Computed values

DFT-r2SCAN predicts that the tetragonal Zn2SiO4(100) surface [I-42m, no. 121] (film thickness 4.7 Å) has a valence band maximum below the vacuum level of 7.89 eV. DFT-PBEsol predicts that the tetragonal Zn2MgS3(100) surface [I-4m2, no. 119] (film thickness 7.7 Å) has a valence band maximum below the vacuum level of 6.22 eV. r2SCAN+rVV10 predicts that a 2D form of trigonal TeP2O6F2 [P-3, no. 147] (1-layer) has a valence band maximum below the vacuum level of 7.54 eV. DFT-r2SCAN predicts that S substituting for O in a sheet of Ge2O3 (1 in 18) (remark: doubtful) has a valence band maximum below the vacuum level of 6.17 eV. HISS predicts that the orthorhombic WLa2N4(010) surface [Fddd, no. 70] (film thickness 13.3 Å) has a valence band maximum below the vacuum level of 5.09 eV. PBEsol+D3(BJ) predicts that the (100) surface of Cs2SbOF5 [I4mm] (6.3 Å film) has a valence band maximum below the vacuum level of 5.68 eV. DFT-HSE06 predicts that the (101) surface of MnFe2F8 [I-42m] (8.7 Å film) (remark: not the ground state) has a valence band maximum below the vacuum level of 9.14 eV. DFT-HSE06 predicts that the orthorhombic Li2O(001) surface [Pnma, no. 62] (film thickness 5.8 Å) has a valence band maximum below the vacuum level of 4.48 eV. r2SCAN+D3(BJ) gives a 2D form of O3-NiO2 (4 layers thick) a valence band maximum below the vacuum level of 8.52 eV. DFT-HSE06 predicts that the tetragonal ordered Mg0.4Zn0.6Te(100) surface [I-4m2, no. 119] (film thickness 6.6 Å) has a valence band maximum below the vacuum level of 5.77 eV. DFT-PBEsol predicts that the orthorhombic Zn2CdS3(100) surface [Imm2, no. 44] (film thickness 3.9 Å) has a valence band maximum below the vacuum level of 6.03 eV. DFT-HSE06 gives the trigonal Ga3BN3P(11-20) surface [P3m1, no. 156] (film thickness 6.4 Å) a valence band maximum below the vacuum level of 5.65 eV. DFT-HSE06 gives the (001) surface of Ni4ZnO5 [Immm] (14.6 Å film) (remark: not the ground state) a valence band maximum below the vacuum level of 5.14 eV. HISS gives the (100) surface of K3VO4 [I-42m] (11.1 Å film) a valence band maximum below the vacuum level of 6.13 eV. DFT-HSE06 predicts that the monoclinic BiScO3(001) surface [P21/c, no. 14] (film thickness 7.5 Å) has a valence band maximum below the vacuum level of 6.43 eV. HSE12s+SOC predicts that the monoclinic PtBa6S5(010) surface [C2/m, no. 12] (film thickness 6.7 Å) has a valence band maximum below the vacuum level of 4.04 eV. DFT-r2SCAN gives the rhombohedral SnInBr3(11-20) surface [R3c, no. 161] (film thickness 11.9 Å) (remark: doubtful: the cells may differ in a second way, such as a distortion that only some of them made, so their differences needn't come from the stated change) a valence band maximum below the vacuum level of 6.01 eV. DFT-r2SCAN gives the orthorhombic CsH2I(010) surface [Pmmn, no. 59] (film thickness 11.1 Å) a valence band maximum below the vacuum level of 5.28 eV. N12-SX gives the (10-10) surface of InGa3Al2N6 [P31m] (9.6 Å film) a valence band maximum below the vacuum level of 6.55 eV. DFT-HSE06 predicts that the trigonal CaSr2O3(10-10) surface [P-3m1, no. 164] (film thickness 9.2 Å) has a valence band maximum below the vacuum level of 3.79 eV. DFT (LDA) gives the tetragonal Tl2BeSiTe4(100) surface [I-42m, no. 121] (film thickness 4.2 Å) a valence band maximum below the vacuum level of 5.27 eV. N12 gives Te substituting for S (next to 3 Zr) in a sheet of ordered Hf0.25Zr0.75S2 (1 out of 24) a valence band maximum below the vacuum level of 5.96 eV. DFT-r2SCAN predicts that the (100) surface of CsNaZnS2 [C2/c] (10.0 Å film) has a valence band maximum below the vacuum level of 4.73 eV. DFT-PBEsol gives the α-cristobalite GeO2(101) surface (film thickness 12.3 Å) a valence band maximum below the vacuum level of 8.42 eV.